compound & space group & case & method & theoretical band gap [eV] \\
\hline
Sn2Ge2Se3Te & Pm & -0.8% uniaxial strain along [010] & HSE06@PBE & 0.58 \\